1. orthorhombic Sc$_{3}$PtC (space group #74), Pt$_{Sc}^{0}$ defect (15-fold site), 30 atoms per supercell: r2SCAN meta-GGA largest shift of a host atom 0.269 Å